Computed values

At the r2SCAN meta-GGA level, Ba4HfTi3O12 in I4mm, tetragonal (remark: signs depend on the cell's orientation) shows a frequency-doubling coefficient d33 of 5.41 pm/V and a frequency-doubling coefficient d31 of 5.35 pm/V.